DFT results

DFT-PBEsol predicts that ordered W0.5Mo0.5O3 in Cmcm, #63 (Cmcm order with 67% unlike pairs) has an energy difference ΔE with respect to the Pmm2 ordered configuration of 1.896 meV atom⁻¹.
DFT-PBE gives In4PAs2Sb in Pm, #6 an energy difference ΔE with respect to the Pmm2 ordered configuration of 4.282 meV atom⁻¹.
DFT (LDA) predicts that In2SbAs in P-4m2 (P-4m2 order with 22% unlike pairs) (remark: doubtful: it includes the strain energy of another functional's geometry) has an energy difference ΔE with respect to the Pmm2 ordered configuration of -2.225 meV atom⁻¹.
PET-OMAD-S (machine-learned potential) gives InGaPSb in Pm an energy difference ΔE with respect to the Pmm2 ordered configuration of 9.307 meV atom⁻¹.
DFT-r2SCAN gives double perovskite ScBa2TaO6 (P4/mmm order with 100% unlike pairs) an energy difference ΔE with respect to the Pmm2 ordered configuration of -63.13 meV atom⁻¹.
rigid-ion Morse (force field) predicts that BST50 (BaSrTi2O6) in Amm2, #38 (remark: doubtful) has an energy difference ΔE with respect to the Pmm2 ordered configuration of 2.656 meV atom⁻¹.
TPSS predicts that Pb2ZrSnO6 in Amm2, #38 (remark: doubtful: it includes the strain energy of another functional's geometry) has an energy difference ΔE with respect to the Pmm2 ordered configuration of -8.787 meV atom⁻¹.